Compound; Symmetry; Functional; Average DOS within approximately ±0.2 eV of the Fermi level [states/eV per atom]; Shear modulus (VRH average) [GPa]; VRH Young's modulus [GPa]; C11 [GPa]; C12 [GPa]; C13 [GPa]
tetragonal Ga3PtRu2; P4/mmm, tetragonal; PBEsol; 0.468; 78.27; 209.5; 302.2; 187.0; 156.3